Simulation summary

We ran TASK on interstitial H near the interface of amorphous Al2O3 on amorphous InGaZn4O7 (4.4 Å into the amorphous InGaZn4O7 from interface 2, bonded to 1 O at charge +1, bonded to 1 In + 1 Zn at charge -1) (remark: one site in one model; shallow levels aren't counted; its depth differs with its charge) and found that its stable charge with the Fermi level at the VBM of amorphous InGaZn4O7 is 1 e and its stable charge with the Fermi level at the CBM of amorphous InGaZn4O7 is -1 e.
When O vacancy decorated with 2 H atoms near the amorphous HfO2/amorphous InGaZn4O7 interface (a-InGaZn4O7 side of interface 1, d = 1.8 Å) is calculated with TASK (remark: one site in one model; shallow levels aren't counted; the passivant doesn't stay bonded at the defect; its depth differs with its charge), the stable charge with the Fermi level at the VBM of amorphous InGaZn4O7 is 4 e and the stable charge with the Fermi level at the CBM of amorphous InGaZn4O7 is 2 e.